Formula  Space group  Functional  Occupation n_3d per V atom  Centroid of the occupied V 3d PDOS (E_F = 0) [eV]  Occupation n_4d per Pd atom  Centroid of the occupied Pd 4d PDOS (E_F = 0) [eV]  Occupation n_4s per Ga atom  Centroid of the occupied Ga 4s PDOS (E_F = 0) [eV]
orthorhombic V₁₂PdGa₃ intermetallic  Pmmm, #47  DFT-r2SCAN  4.0  -1.54  9.0  -4.61  1.2  -7.33